First-principles data

Crystal & Space group & Case & Theory & Result \\
\hline
InAl5AsSb5 & P3m1, no. 156 & -1.5% (11-20) biaxial strain & PET-MAD-S 1.6 (machine-learned potential) & average volume per atom 28.8 Å3/atom \\
ordered In0.75Ga0.25Sb & Pm, no. 6 & - & HSE06 & theoretical smallest valence-to-conduction band gap at the same k-point 0.188 eV \\